Calculated properties

Q: What does DFT (PBEsol) give for La₂FeRuGe₂ (#11) ((2,2) superlattice)?
A: The near-Fermi-level density of states (DOS, window half-width ≈ 0.4 eV) is 0.817 states/eV per atom, the arithmetic mean of the Voigt and Reuss shear moduli is 36.67 GPa, the modulus of elasticity (Hill average) is 94.92 GPa, the Hill-averaged Poisson ratio is 0.294, the longitudinal sound velocity vl (polycrystalline) is 4.021 km/s and the vt (polycrystal) is 2.170 km/s.

Task: estimate the r2SCAN meta-GGA result for LaAuInGa₂ (#44).
Answer: near-Fermi-level density of states (DOS, window half-width ≈ 0.4 eV) 0.290 states/eV per atom

Task: estimate the HSE06 hybrid DFT result for TaIr₃ (#194).
Answer: near-Fermi-level density of states (DOS, window half-width ≈ 0.4 eV) 0.259 states/eV per atom

Q: What does OFR2 give for MnFePt₂Ni₄ (#115) ((1,1) superlattice)?
A: The near-Fermi-level density of states (DOS, window half-width ≈ 0.4 eV) is 1.012 states/eV per atom, the spin polarization near the Fermi level is -32.53 % and the highest spin magnetic moment among all atomic sites is 3.594 Bohr magnetons.

Task: estimate the rev-vdW-DF2 result for NbVSe₄ (#160) ((2,2) superlattice).
Answer: near-Fermi-level density of states (DOS, window half-width ≈ 0.4 eV) 0.608 states/eV per atom, spin polarization near the Fermi level -2.72 % and highest spin magnetic moment among all atomic sites 0.759 Bohr magnetons

Task: estimate the DFT (PBEsol) result for LaCeAu₂Sb₂Bi₂ (#25) ((1,1) superlattice) (remark: doubtful).
Answer: near-Fermi-level density of states (DOS, window half-width ≈ 0.4 eV) 1.216 states/eV per atom

Q: What does r2SCAN+rVV10 give for HfTiCo₂B₆ (#12) ((2,2) superlattice)?
A: The near-Fermi-level density of states (DOS, window half-width ≈ 0.4 eV) is 0.227 states/eV per atom.

Task: estimate the AM05 result for NbRu₂Zn (#123).
Answer: near-Fermi-level density of states (DOS, window half-width ≈ 0.4 eV) 0.615 states/eV per atom

Task: estimate the r2SCAN+D3(BJ) result for rock-salt InSe (Fm-3m).
Answer: near-Fermi-level density of states (DOS, window half-width ≈ 0.4 eV) 0.434 states/eV per atom

Q: What does DFT (PBEsol) give for omega-molybdenum?
A: The near-Fermi-level density of states (DOS, window half-width ≈ 0.4 eV) is 1.154 states/eV per atom.

Q: What does HSE12s give for Hf₃Zr₃Ru₄Ir₂ (#123) ((1,1) superlattice)?
A: The near-Fermi-level density of states (DOS, window half-width ≈ 0.4 eV) is 0.377 states/eV per atom.

Q: What does OFR2 give for GdDyH₆ (#187) ((1,1) superlattice)?
A: The near-Fermi-level density of states (DOS, window half-width ≈ 0.4 eV) is 0.547 states/eV per atom, the spin polarization near the Fermi level is -91.45 % and the highest spin magnetic moment among all atomic sites is 6.654 Bohr magnetons.